First-principles data

When one impact of a neutral 25 eV He atom on bare W(100) (incident along the normal, on a line that passes 0.93 Å from W at the top and 1.44 Å from W 1.5 Å below the top, slab at 0 K, at the moment of the greatest force on the projectile) is calculated with RPBE on r2SCAN geometries (remark: not checked against measurements; one trajectory, not a mean), the potential energy (relative to the slab at rest and the projectile far away) is 22.40 eV. We ran PBEsol on r2SCAN geometries on one impact of a neutral 25 eV Ar atom on Si(111):Cl (1 Cl on each outermost Si) (incidence normal to the surface, impact site 0.1 Å from the uppermost Si atom, passing 0.10 Å from Cl sitting 2.1 Å above the top and 0.10 Å from Si sitting at the top, target at 0 K, taken at the strongest force on the projectile) (remark: not checked against measurements; one trajectory, not a mean) and found that its potential energy (relative to the slab at rest and the projectile far away) is 12.87 eV. We ran r2SCAN+rVV10 on r2SCAN geometries on one impact of a neutral 5 eV O atom on rearranged form of amorphous Si3N4 with F and NH (incident along the normal, on a line that passes 1.77 Å from H 0.7 Å above the top and 1.30 Å from N at the top, slab at 0 K, at the moment of the greatest force on the projectile) (remark: not checked against measurements; one trajectory, not a mean; a learned potential made the glass) and found that its potential energy (relative to the slab at rest and the projectile far away) is 1.26 eV. When one impact of a neutral 50 eV Ar atom on SiO2 in the α-cristobalite phase with 4.9 F atoms per nm² on its (101) facet (normal incidence, impact parameter 0.67 Å to F (0.9 Å above the top) and 1.21 Å to Si (0.6 Å below the top), slab at 0 K, at the instant of peak force on the projectile) is calculated with PBEsol on r2SCAN geometries (remark: not checked against measurements; one trajectory, not a mean), the potential energy (relative to the slab at rest and the projectile far away) is 15.51 eV. When one impact of a neutral 25 eV Ar atom on bare amorphous Al2O3 (incident along the normal, aimed at a point 0.1 Å from the highest atom, which is O, on a line that passes 0.10 Å from O at the top and 1.49 Å from Al 0.5 Å below the top, slab at 0 K, at the moment of the greatest force on the projectile) is calculated with r2SCAN+rVV10 on r2SCAN geometries (remark: not checked against measurements; one trajectory, not a mean; a learned potential made the glass), the potential energy (relative to the slab at rest and the projectile far away) is 9.02 eV. We ran PBEsol on r2SCAN geometries on one impact of a neutral 25 eV Cl atom on fluorinated monoclinic HfO2(-111) surface with 18.3 F atoms per nm² (incidence normal to the surface, impact site 0.1 Å from the uppermost Hf atom, passing 0.54 Å from F sitting 1.8 Å above the top and 0.10 Å from Hf sitting at the top, target at 0 K, taken at the strongest force on the projectile) (remark: not checked against measurements; one trajectory, not a mean) and found that its potential energy (relative to the slab at rest and the projectile far away) is 8.68 eV. When one impact of a neutral 25 eV Ar atom on WS2 (monolayer) (normal incidence, aimed 0.1 Å from the highest atom (S), path passing 0.10 Å from S at the top and 1.73 Å from W 1.6 Å below the top, slab at 0 K, at peak force on the projectile) is calculated with HSE06 on r2SCAN geometries (remark: not checked against measurements; one trajectory, not a mean), the potential energy (relative to the slab at rest and the projectile far away) is 12.87 eV. When one impact of a neutral 5 eV H atom on WSe2 (monolayer) (impacting along the normal, in-plane distances 0.51 Å from the uppermost Se and 1.48 Å from W 1.7 Å below the top, at 0 K, when the force on the projectile peaks) is calculated with r2SCAN+rVV10 on r2SCAN geometries (remark: not checked against measurements; one trajectory, not a mean), the potential energy (relative to the slab at rest and the projectile far away) is 3.60 eV.